Relaxed structures from a DFT study of C on Si's site near the interface of SiO2 on the polar faces of 4H-SiC (model 3)

They can include metastable forms and reference structures, such as a clean host or a free molecule. Learned potentials proposed many of the starting structures, and made any amorphous part.

A periodic cell (C92H8O62Si118), relaxed in r2SCAN:
280
Lattice="11.0972 0 0 -0.4268 11.089 0 -0.2774 0.1456 26.3739" pbc="T T T"
C 3.261 7.489 0.541
C 4.129 4.503 0.601
C 0.031 0.058 0.729
C 8.027 0.791 0.657
C 5.026 1.532 0.685
C 1.956 2.19 0.739
C 10.126 3.017 0.719
C 7.138 3.772 0.666
C 1.149 5.224 0.731
C 6.31 6.714 0.744
C 5.499 9.65 0.651
C 9.294 5.971 0.782
C 0.324 8.177 0.776
C 8.503 8.989 0.805
C 2.406 10.415 0.817
Si 3.714 2.758 1.224
Si 2.862 5.747 1.244
Si 9.766 1.267 1.262
Si 6.736 2.033 1.296
Si 0.723 3.502 1.326
Si 8.848 4.247 1.315
Si 5.852 4.987 1.297
Si 8.026 7.209 1.33
Si 5.002 7.944 1.27
Si 2.024 8.661 1.347
Si 4.182 10.89 1.263
Si -0.108 6.46 1.357
Si 10.223 9.451 1.392
Si 7.165 10.187 1.353
Si 1.619 0.548 1.602
C 9.727 1.279 3.189
C 6.726 2.026 3.188
C 3.721 2.765 3.155
C 0.745 3.502 3.22
C 8.854 4.24 3.209
C 5.86 4.984 3.187
C 2.882 5.736 3.162
C -0.1 6.463 3.241
C 8.014 7.22 3.218
C 5.004 7.944 3.176
C 2.037 8.669 3.24
C 7.16 10.166 3.227
C 4.165 10.891 3.183
C 10.173 9.429 3.271
C 1.611 0.546 3.394
Si 6.298 0.301 3.837
Si 8.438 2.513 3.829
Si 5.436 3.259 3.811
Si 2.457 4.006 3.817
Si 7.576 5.479 3.831
Si 4.582 6.219 3.818
Si 6.719 8.435 3.835
Si 3.74 9.171 3.845
Si 3.341 1.051 3.873
Si 0.309 1.795 3.897
Si 10.564 4.74 3.854
Si 1.609 6.948 3.859
Si 9.724 7.7 3.87
Si 0.765 9.889 3.931
Si 8.876 10.655 3.863
C 6.301 0.297 5.734
C 8.439 2.515 5.731
C 5.444 3.258 5.713
C 2.463 4.003 5.724
C 7.58 5.479 5.73
C 4.587 6.219 5.72
C 6.721 8.43 5.734
C 3.74 9.175 5.745
C 3.329 1.047 5.763
C 0.321 1.789 5.779
C 10.573 4.742 5.75
C 1.611 6.954 5.755
C 9.72 7.698 5.764
C 0.761 9.903 5.808
C 8.869 10.649 5.758
Si 6.727 2.024 6.347
Si 5.867 4.987 6.345
Si 1.611 0.554 6.4
Si 9.714 1.286 6.382
Si 3.743 2.776 6.363
Si 0.759 3.516 6.381
Si 8.865 4.246 6.357
Si 2.888 5.724 6.369
Si -0.095 6.468 6.386
Si 8.009 7.203 6.367
Si 5.014 7.938 6.366
Si 2.041 8.672 6.404
Si 10.144 9.418 6.41
Si 7.157 10.151 6.367
Si 4.172 10.895 6.377
C 6.728 2.02 8.232
C 3.738 2.775 8.246
C 8.875 4.25 8.243
C 5.867 4.988 8.234
C 1.607 0.554 8.296
C 9.72 1.281 8.261
C 0.764 3.515 8.273
C 2.884 5.727 8.263
C -0.089 6.478 8.28
C 8.017 7.205 8.255
C 5.013 7.935 8.257
C 2.037 8.677 8.297
C 10.148 9.421 8.305
C 7.161 10.142 8.259
C 4.165 10.892 8.262
Si 7.158 3.755 8.841
Si 10.992 0.059 8.937
Si 8.014 0.783 8.872
Si 5.01 1.538 8.867
Si 2.044 2.283 8.916
Si 10.149 3.003 8.881
Si 4.156 4.493 8.886
Si 1.182 5.242 8.914
Si 9.303 5.982 8.89
Si 6.311 6.714 8.872
Si 3.309 7.442 8.922
Si 8.446 8.917 8.927
Si 5.449 9.658 8.886
Si 2.46 10.403 8.92
Si 0.332 8.197 8.951
C 5.004 1.536 10.748
C 7.163 3.757 10.708
C 8.01 0.769 10.751
C 2.051 2.289 10.823
C 10.151 2.993 10.764
C 4.149 4.497 10.781
C 1.176 5.245 10.816
C 9.322 5.987 10.783
C 6.321 6.718 10.753
C 3.3 7.438 10.833
C 8.459 8.908 10.847
C 5.448 9.651 10.772
C 2.456 10.407 10.819
C -0.111 0.067 10.854
C 0.338 8.211 10.877
Si 6.727 2.022 11.295
Si 8.881 4.248 11.322
Si 5.876 4.991 11.319
Si 1.609 0.564 11.45
Si 0.746 3.514 11.414
Si 5.025 7.921 11.398
Si 7.157 10.136 11.406
Si 4.178 10.895 11.388
Si 9.675 1.294 11.452
Si 3.771 2.781 11.454
Si 2.87 5.712 11.475
Si -0.078 6.482 11.486
Si 8.025 7.163 11.453
Si 2.05 8.696 11.506
Si 10.153 9.44 11.534
C 6.725 2.001 13.108
C 8.909 4.258 13.145
C 5.858 5 13.141
C 1.612 0.599 13.336
C 0.727 3.521 13.29
C 5.024 7.888 13.272
C 7.141 10.107 13.288
C 4.198 10.893 13.264
C 9.626 1.305 13.398
C 3.81 2.787 13.412
C 2.861 5.689 13.431
C -0.052 6.492 13.425
C 8.028 7.118 13.387
C 2.08 8.723 13.451
C 10.162 9.466 13.505
Si 6.327 0.336 13.79
Si 3.375 1.039 13.9
Si 0.256 1.812 13.884
Si 8.288 2.66 13.884
Si 5.653 3.308 13.894
Si 10.528 4.751 13.883
Si 7.54 5.273 13.899
Si 4.619 6.148 13.872
Si 6.728 8.347 13.88
Si 2.424 3.921 14.005
Si 9.717 7.688 14.045
Si 3.851 9.178 13.955
Si 8.78 10.658 14.03
Si 1.666 7.002 14.102
Si 0.82 10.005 14.092
C 7.16 3.738 15.126
O 6.452 0.549 15.41
O 3.467 0.88 15.521
O 0.152 1.94 15.506
O 10.244 4.744 15.513
O 4.748 5.936 15.493
H 9.69 7.652 15.527
O 6.637 8.2 15.508
O 2.185 3.629 15.636
O 4.21 9.209 15.576
O 1.054 10.277 15.732
O 8.447 10.642 15.665
O 1.895 7.315 15.757
H 7.161 3.729 16.212
Si 1.164 2.687 16.526
Si 5.47 8.734 16.509
Si 7.094 11.065 16.482
Si 2.478 0.179 16.59
Si 10.692 4.963 17.041
Si 4.406 6.092 17.055
C 1.782 6.799 17.062
O 0.582 6.215 17.19
O 2.806 5.913 17.33
O 6.263 9.915 17.299
O 1.798 1.459 17.351
O 7.914 1.144 17.508
O 0.331 3.618 17.55
O 4.978 7.55 17.504
O 2.873 10.562 17.776
O 5.085 4.886 17.87
O 9.499 5.435 18.02
O 1.845 7.819 18.029
O 6.857 3.192 18.799
Si 7.521 1.724 18.942
Si 5.574 4.104 19.19
O -0.457 7.535 19.383
Si 2.686 10.465 19.378
Si 9.732 6.185 19.453
Si 1.072 8.07 19.485
O 6.485 0.736 19.718
O 1.284 9.676 19.665
O 8.891 1.8 19.808
O 4.404 3.145 19.76
O 3.932 9.549 19.882
O 8.273 6.585 19.991
O 3.084 0.836 20.097
O 6.015 5.201 20.292
O 10.497 5.091 20.387
O 6.029 7.866 20.422
Si 6.849 6.51 20.741
Si 3.809 2.088 20.841
O 1.65 7.453 20.89
Si 4.897 8.877 20.991
Si 6.273 0.584 21.331
Si 9.007 1.745 21.415
O 5.656 10.116 21.731
O 4.989 1.456 21.757
O 2.846 2.901 21.846
O 9.406 3.206 21.944
Si 10.384 4.486 21.879
O 10.082 0.669 21.961
O 7.575 1.257 22.015
O 3.986 7.996 21.988
O 2.891 5.569 22.08
Si 2.611 7.168 22.172
O 7.139 6.355 22.332
O 0.705 4.138 22.536
Si 2.312 4.178 22.674
O 9.685 5.619 22.772
O 8.745 9.64 23.243
Si 8.275 6.002 23.418
Si 9.493 11.071 23.414
O 2.085 7.567 23.704
O -0.131 11.054 24.081
O 2.725 4.155 24.252
O 8.646 7.285 24.306
O 9.024 0.834 24.447
Si 8.052 8.753 24.409
O 7.807 4.897 24.473
O 6.445 8.628 24.501
O 5.304 4.154 24.599
O 3.954 9.119 24.64
O 5.953 11.112 24.647
O 7.141 2.433 24.658
O 4.088 6.401 24.738
Si 3.166 7.728 24.973
Si 3.938 4.824 25.115
Si 7.589 0.994 25.178
Si 6.779 3.886 25.187
Si 5.374 9.682 25.168
Si 0.814 0.402 25.542
O 1.358 1.974 25.692
O 8.534 9.447 25.779
O 1.735 10.553 25.765
H 4.756 1.664 25.96
H 9.882 3.188 25.994
H 0.814 5.36 26.006
H 6.056 6.852 26.022
H 9.052 6.129 26.067
H 0.039 8.331 26.051

A periodic cell (C92H8O62Si118), relaxed in r2SCAN:
280
Lattice="11.0972 0 0 -0.4268 11.089 0 -0.2774 0.1456 26.3739" pbc="T T T"
C 4.134 4.5 0.609
C 3.308 7.485 0.618
C 0.05 0.061 0.727
C 8.045 0.797 0.66
C 5.041 1.531 0.691
C 1.972 2.192 0.74
C 10.143 3.021 0.714
C 7.142 3.769 0.67
C 1.173 5.23 0.737
C 5.525 9.653 0.676
C 9.313 5.974 0.778
C 6.33 6.717 0.758
C 0.352 8.179 0.777
C 8.525 8.991 0.807
C 2.426 10.416 0.822
Si 3.728 2.758 1.226
Si 9.784 1.27 1.255
Si 6.749 2.033 1.298
Si 0.74 3.506 1.32
Si 8.859 4.249 1.302
Si 5.861 4.988 1.296
Si 2.884 5.742 1.269
Si 8.046 7.212 1.328
Si 5.036 7.949 1.307
Si 4.201 10.89 1.268
Si -0.088 6.463 1.351
Si 2.047 8.662 1.361
Si 10.246 9.454 1.385
Si 7.19 10.193 1.357
Si 1.636 0.549 1.6
C 9.743 1.282 3.186
C 6.74 2.026 3.19
C 3.735 2.764 3.158
C 0.76 3.504 3.217
C 8.868 4.242 3.202
C 5.873 4.986 3.189
C 2.898 5.733 3.179
C -0.083 6.465 3.239
C 8.032 7.223 3.219
C 5.029 7.947 3.201
C 7.181 10.169 3.232
C 4.181 10.893 3.188
C 2.054 8.672 3.252
C 10.191 9.432 3.269
C 1.627 0.548 3.394
Si 6.314 0.303 3.836
Si 8.453 2.514 3.821
Si 5.45 3.26 3.808
Si 2.471 4.004 3.817
Si 10.578 4.742 3.844
Si 7.591 5.481 3.823
Si 4.599 6.22 3.824
Si 6.741 8.438 3.84
Si 3.757 9.174 3.85
Si 3.356 1.051 3.871
Si 0.324 1.798 3.889
Si 1.624 6.949 3.859
Si 9.741 7.703 3.863
Si 0.781 9.892 3.929
Si 8.894 10.659 3.858
C 6.314 0.298 5.734
C 8.451 2.516 5.726
C 5.457 3.259 5.712
C 2.475 4.003 5.724
C 10.585 4.744 5.743
C 7.593 5.48 5.724
C 4.602 6.22 5.723
C 6.738 8.433 5.737
C 3.753 9.177 5.748
C 3.341 1.047 5.761
C 0.333 1.791 5.774
C 1.624 6.956 5.755
C 9.733 7.701 5.759
C 0.773 9.906 5.806
C 8.883 10.653 5.755
Si 6.739 2.026 6.34
Si 8.877 4.247 6.346
Si 5.882 4.987 6.337
Si 1.623 0.557 6.391
Si 9.726 1.289 6.373
Si 3.755 2.776 6.355
Si 0.769 3.516 6.371
Si 2.901 5.724 6.361
Si -0.084 6.47 6.374
Si 8.023 7.205 6.358
Si 5.029 7.94 6.359
Si 2.053 8.675 6.396
Si 10.156 9.421 6.4
Si 7.171 10.154 6.362
Si 4.185 10.897 6.372
C 6.737 2.021 8.227
C 3.748 2.773 8.239
C 8.884 4.251 8.233
C 5.879 4.988 8.226
C 8.026 7.207 8.246
C 1.616 0.558 8.289
C 9.728 1.283 8.254
C 0.772 3.514 8.264
C 2.896 5.727 8.254
C -0.081 6.479 8.268
C 5.025 7.937 8.251
C 2.046 8.681 8.288
C 10.155 9.425 8.296
C 7.17 10.145 8.255
C 4.175 10.894 8.257
Si 7.169 3.755 8.83
Si 11 0.062 8.925
Si 8.023 0.785 8.863
Si 5.02 1.539 8.859
Si 2.054 2.285 8.905
Si 10.157 3.005 8.869
Si 4.17 4.49 8.868
Si 1.19 5.241 8.892
Si 9.309 5.982 8.873
Si 6.321 6.715 8.86
Si 3.32 7.445 8.902
Si 0.339 8.201 8.93
Si 8.454 8.919 8.915
Si 5.458 9.661 8.877
Si 2.469 10.409 8.906
C 8.016 0.771 10.743
C 5.011 1.536 10.743
C 7.172 3.756 10.698
C 6.327 6.718 10.743
C -0.105 0.07 10.843
C 2.057 2.292 10.816
C 10.156 2.994 10.754
C 4.163 4.488 10.761
C 1.182 5.245 10.79
C 9.322 5.986 10.765
C 3.307 7.441 10.812
C 8.462 8.909 10.835
C 5.452 9.654 10.765
C 2.462 10.418 10.805
C 0.341 8.215 10.855
Si 6.734 2.023 11.286
Si 8.888 4.247 11.31
Si 5.886 4.989 11.302
Si 1.612 0.57 11.441
Si 9.679 1.296 11.44
Si 3.778 2.776 11.447
Si 0.75 3.518 11.394
Si 2.887 5.702 11.42
Si -0.08 6.482 11.438
Si 8.029 7.165 11.438
Si 5.031 7.924 11.38
Si 7.161 10.139 11.395
Si 4.182 10.899 11.381
Si 2.055 8.709 11.465
Si 10.154 9.444 11.512
C 6.727 2.002 13.1
C 8.913 4.26 13.137
C 5.866 4.996 13.125
C 1.608 0.606 13.332
C 0.726 3.529 13.273
C 5.026 7.889 13.257
C 7.141 10.11 13.277
C 4.196 10.896 13.262
C 9.626 1.308 13.386
C 3.812 2.779 13.421
C 2.881 5.675 13.356
C -0.056 6.493 13.374
C 8.031 7.119 13.376
C 2.08 8.736 13.41
C 10.156 9.469 13.479
Si 6.328 0.339 13.783
Si 4.63 6.146 13.839
Si 3.369 1.027 13.923
Si 0.25 1.823 13.874
Si 8.29 2.661 13.875
Si 5.657 3.307 13.889
Si 10.528 4.757 13.868
Si 7.545 5.274 13.89
Si 1.674 6.989 13.898
Si 6.732 8.351 13.867
Si 3.855 9.181 13.94
Si 2.424 3.921 13.973
Si 9.72 7.697 14.017
Si 8.777 10.662 14.02
Si 0.8 10.011 14.068
C 7.164 3.741 15.118
O 6.45 0.555 15.4
O 3.43 0.826 15.544
O 0.121 2.007 15.49
O 10.245 4.813 15.506
O 4.749 5.914 15.465
H 9.722 7.654 15.499
O 6.631 8.204 15.492
O 2.167 3.689 15.618
O 2.053 7.142 15.585
O 4.192 9.195 15.567
O 0.995 10.264 15.708
O 8.444 10.653 15.653
H 7.166 3.725 16.205
Si 1.142 2.737 16.513
Si 5.468 8.748 16.495
Si 7.093 11.078 16.479
Si 2.397 0.164 16.614
C 1.868 6.437 16.643
Si 10.666 5.036 17.043
Si 4.493 6.088 17.038
O 0.675 6.276 17.036
O 1.757 1.499 17.32
O 2.833 5.894 17.253
O 6.257 9.923 17.281
O 7.902 1.152 17.507
O 0.337 3.708 17.533
O 4.993 7.551 17.482
O 2.646 10.485 17.836
O 5.107 4.889 17.875
O 9.547 5.612 18.011
O 6.836 3.174 18.809
Si 7.491 1.698 18.958
Si 5.55 4.076 19.212
O 2.118 7.376 19.174
Si 9.646 6.287 19.522
Si 2.51 10.451 19.469
O 10.524 7.625 19.559
O 6.462 0.691 19.707
O 4.358 3.11 19.688
O 8.858 1.776 19.821
O 8.113 6.614 19.924
O 1.132 9.73 19.897
O 3.862 9.677 19.931
Si 0.988 8.064 19.974
O 2.95 0.89 20.085
O 5.955 5.148 20.343
O 10.321 5.092 20.406
O 5.786 7.791 20.524
Si 3.742 2.103 20.814
Si 6.734 6.507 20.763
Si 4.694 8.877 21.056
Si 6.204 0.53 21.319
Si 8.944 1.721 21.432
O 1.032 7.761 21.613
O 4.927 1.439 21.704
O 2.879 3.026 21.821
O 5.571 10.077 21.767
Si 10.3 4.456 21.89
O 10.062 0.686 21.966
O 7.518 1.191 22.012
O 9.296 3.193 21.964
O 2.657 5.716 22.141
O 3.679 8.136 22.065
O 7.127 6.367 22.333
Si 2.332 7.294 22.419
O 0.634 4.053 22.491
Si 2.233 4.247 22.659
O 9.656 5.566 22.849
O 8.766 9.643 23.245
Si 8.244 6.013 23.434
Si 9.511 11.074 23.41
O 2.008 7.549 24.028
O -0.111 11.071 24.076
O 2.678 4.208 24.241
O 8.652 7.293 24.31
Si 8.075 8.764 24.411
O 9.04 0.823 24.457
O 7.709 4.96 24.509
O 6.468 8.649 24.517
O 5.252 4.066 24.617
O 7.191 2.451 24.656
O 3.977 9.104 24.709
O 5.952 11.131 24.672
O 4.144 6.397 24.784
Si 3.917 4.816 25.11
Si 3.219 7.712 25.105
Si 7.606 1.002 25.177
Si 6.747 3.879 25.191
Si 5.397 9.69 25.19
Si 0.835 0.409 25.536
O 1.377 1.981 25.694
O 8.563 9.452 25.785
O 1.755 10.562 25.772
H 4.768 1.662 25.966
H 9.899 3.19 25.989
H 0.852 5.375 26.012
H 6.066 6.865 26.037
H 9.069 6.139 26.063
H 0.082 8.332 26.052

A periodic cell (C92H8O62Si118, charge +3, net moment 1 μB), relaxed in r2SCAN:
280
Lattice="11.0972 0 0 -0.4268 11.089 0 -0.2774 0.1456 26.3739" pbc="T T T"
C 4.141 4.502 0.597
C 3.299 7.494 0.607
C 0.038 0.048 0.721
C 8.038 0.787 0.654
C 5.043 1.531 0.677
C 1.987 2.155 0.704
C 10.145 3.006 0.708
C 7.149 3.765 0.661
C 1.179 5.212 0.726
C 6.326 6.712 0.746
C 5.522 9.648 0.666
C 9.313 5.966 0.771
C 0.347 8.172 0.764
C 8.517 8.98 0.793
C 2.431 10.437 0.791
Si 3.742 2.765 1.224
Si 9.762 1.264 1.261
Si 6.752 2.033 1.294
Si 0.72 3.506 1.333
Si 8.856 4.247 1.305
Si 5.868 4.986 1.293
Si 2.884 5.74 1.268
Si 8.039 7.204 1.325
Si 5.035 7.947 1.304
Si 4.215 10.893 1.27
Si -0.097 6.453 1.351
Si 2.029 8.652 1.368
Si 10.226 9.437 1.389
Si 7.183 10.187 1.356
Si 1.594 0.534 1.618
C 3.732 2.761 3.147
C 9.739 1.275 3.183
C 6.738 2.022 3.184
C 0.762 3.493 3.211
C 8.868 4.236 3.198
C 5.873 4.981 3.182
C 2.898 5.732 3.171
C -0.083 6.46 3.232
C 8.029 7.216 3.213
C 5.025 7.943 3.193
C 2.05 8.677 3.242
C 7.176 10.163 3.227
C 4.179 10.891 3.182
C 10.186 9.426 3.264
C 1.621 0.543 3.396
Si 6.312 0.301 3.837
Si 8.446 2.511 3.825
Si 5.45 3.258 3.808
Si 2.472 4.003 3.82
Si 10.571 4.739 3.848
Si 7.587 5.477 3.826
Si 4.599 6.217 3.824
Si 6.736 8.434 3.841
Si 3.758 9.172 3.85
Si 3.356 1.049 3.871
Si 0.312 1.793 3.899
Si 1.621 6.945 3.859
Si 9.732 7.696 3.866
Si 0.77 9.885 3.938
Si 8.884 10.653 3.862
C 6.311 0.295 5.732
C 8.448 2.511 5.724
C 5.454 3.255 5.708
C 2.473 3.999 5.72
C 10.584 4.739 5.739
C 7.591 5.476 5.722
C 4.601 6.216 5.718
C 1.623 6.954 5.748
C 6.734 8.43 5.734
C 3.751 9.174 5.743
C 3.338 1.044 5.757
C 0.329 1.786 5.775
C 9.73 7.697 5.755
C 0.769 9.902 5.806
C 8.878 10.649 5.754
Si 6.737 2.021 6.346
Si 8.875 4.241 6.349
Si 5.882 4.982 6.342
Si 1.622 0.552 6.398
Si 9.722 1.284 6.381
Si 3.754 2.771 6.36
Si 0.769 3.511 6.376
Si 2.903 5.72 6.362
Si -0.084 6.466 6.375
Si 8.019 7.201 6.361
Si 5.029 7.935 6.362
Si 2.054 8.671 6.398
Si 10.152 9.416 6.405
Si 7.168 10.149 6.367
Si 4.183 10.892 6.375
C 6.733 2.022 8.231
C 3.744 2.772 8.24
C 8.879 4.248 8.232
C 5.876 4.987 8.228
C 2.893 5.726 8.25
C 8.019 7.207 8.245
C 1.612 0.556 8.292
C 9.724 1.283 8.258
C 0.768 3.512 8.263
C -0.086 6.478 8.263
C 5.02 7.936 8.251
C 2.043 8.68 8.284
C 10.149 9.426 8.295
C 7.165 10.144 8.257
C 4.171 10.893 8.258
Si 7.168 3.754 8.844
Si 10.998 0.06 8.936
Si 8.021 0.781 8.875
Si 5.019 1.535 8.868
Si 2.053 2.282 8.914
Si 10.155 3.003 8.88
Si 4.17 4.486 8.876
Si 1.19 5.237 8.892
Si 9.303 5.977 8.873
Si 6.318 6.712 8.87
Si 3.318 7.44 8.906
Si 0.337 8.2 8.928
Si 8.452 8.916 8.924
Si 5.456 9.656 8.886
Si 2.467 10.404 8.912
C 5.008 1.537 10.748
C 7.168 3.762 10.715
C 6.318 6.721 10.75
C -0.11 0.074 10.848
C 8.012 0.772 10.752
C 2.054 2.294 10.819
C 10.152 2.997 10.764
C 4.159 4.491 10.763
C 1.176 5.245 10.779
C 9.307 5.986 10.754
C 3.3 7.44 10.811
C 0.334 8.22 10.841
C 8.459 8.91 10.838
C 5.447 9.653 10.771
C 2.457 10.42 10.813
Si 6.727 2.029 11.302
Si 8.883 4.257 11.335
Si 5.873 4.998 11.328
Si 0.747 3.525 11.405
Si 2.875 5.703 11.43
Si -0.099 6.485 11.414
Si 8.018 7.169 11.448
Si 5.019 7.926 11.398
Si 7.153 10.14 11.41
Si 4.178 10.902 11.395
Si 1.603 0.578 11.458
Si 9.672 1.302 11.46
Si 3.774 2.783 11.457
Si 2.044 8.701 11.457
Si 10.149 9.448 11.523
C 6.729 2.009 13.113
C 8.923 4.269 13.171
C 5.853 5.009 13.155
C 1.603 0.618 13.344
C 0.732 3.538 13.281
C 2.865 5.676 13.35
C -0.085 6.503 13.296
C 5.014 7.89 13.273
C 7.138 10.108 13.288
C 4.197 10.9 13.269
C 9.626 1.312 13.403
C 3.816 2.785 13.418
C 8.025 7.123 13.377
C 2.082 8.781 13.409
C 10.156 9.473 13.482
Si 6.326 0.343 13.797
Si 3.369 1.039 13.921
Si 0.247 1.84 13.896
Si 8.286 2.67 13.9
Si 5.653 3.313 13.907
Si 10.555 4.792 13.866
Si 7.538 5.286 13.912
Si 4.593 6.156 13.869
Si 1.618 6.967 13.908
Si 6.723 8.349 13.881
Si 2.43 3.932 13.988
Si 9.723 7.696 14.01
Si 3.851 9.186 13.964
Si 8.775 10.662 14.031
Si 0.792 10.02 14.09
C 7.16 3.75 15.14
O 6.454 0.555 15.412
O 3.447 0.849 15.541
O 0.125 2.044 15.513
O 10.422 4.961 15.522
O 4.635 5.929 15.505
O 1.733 7.404 15.451
H 9.733 7.636 15.489
O 6.622 8.179 15.506
O 2.212 3.676 15.627
O 4.198 9.207 15.586
O 0.985 10.307 15.723
O 8.449 10.641 15.662
H 7.16 3.731 16.226
Si 1.177 2.751 16.521
Si 5.473 8.75 16.507
Si 7.1 11.075 16.484
Si 2.412 0.189 16.598
Si -0.348 5.074 17.079
Si 4.503 6.092 17.086
O 1.779 1.506 17.339
O 6.268 9.921 17.293
O 7.914 1.156 17.503
O 2.876 5.902 17.481
O 0.72 6.321 17.475
O 4.987 7.565 17.518
O 0.403 3.736 17.56
O 2.7 10.492 17.805
O 5.186 4.882 17.862
O 9.519 5.562 17.987
C 1.877 6.511 17.966
O 6.878 3.172 18.859
Si 7.523 1.689 18.957
O 2.019 7.288 18.973
Si 5.572 4.057 19.207
Si 2.593 10.453 19.417
Si 9.607 6.196 19.496
O 10.493 7.579 19.532
O 6.482 0.688 19.708
O 4.356 3.093 19.656
O 8.896 1.747 19.816
O 1.195 9.647 19.752
O 3.843 9.539 19.893
O 8.116 6.538 19.961
Si 0.85 8.097 19.966
O 3.001 0.832 20.112
O 5.909 5.134 20.362
O 10.402 5.077 20.372
O 5.839 7.785 20.525
Si 3.775 2.094 20.805
Si 6.725 6.461 20.792
Si 4.755 8.868 21.053
Si 6.238 0.555 21.319
Si 8.98 1.712 21.422
O 1.185 7.649 21.464
O 4.967 1.471 21.706
O 5.561 10.1 21.749
O 2.867 2.988 21.796
O 9.336 3.189 21.946
Si 10.33 4.454 21.873
O 10.091 0.672 21.972
O 7.556 1.189 22.017
O 2.727 5.67 22.118
O 3.746 8.097 22.054
O 7.102 6.329 22.361
Si 2.431 7.238 22.42
O 0.659 4.082 22.505
Si 2.262 4.207 22.659
O 9.664 5.604 22.767
O 8.749 9.631 23.237
Si 8.263 5.991 23.425
Si 9.496 11.059 23.409
O 2.011 7.555 23.978
O -0.119 11.029 24.08
O 2.711 4.178 24.234
O 8.651 7.276 24.305
Si 8.059 8.743 24.402
O 9.049 0.82 24.463
O 7.806 4.901 24.499
O 6.452 8.624 24.508
O 5.297 4.124 24.596
O 7.162 2.428 24.65
O 3.958 9.113 24.699
O 5.96 11.11 24.656
O 4.12 6.404 24.767
Si 3.94 4.818 25.099
Si 3.209 7.72 25.094
Si 7.603 0.989 25.169
Si 6.778 3.875 25.177
Si 5.392 9.68 25.177
Si 0.792 0.386 25.535
O 1.412 1.954 25.707
O 8.55 9.438 25.775
O 1.78 10.618 25.782
H 4.774 1.66 25.952
H 9.897 3.181 25.983
H 0.852 5.352 26.001
H 6.064 6.861 26.024
H 0.066 8.323 26.04
H 9.066 6.13 26.055
